Calculated properties

Si: the Si(001) surface with 1 B, 1 P and 1 H added, and 1 Si removed, structure 84df16 was studied in PBEsol, where its energy relative to the starting structure equals -1.40 eV.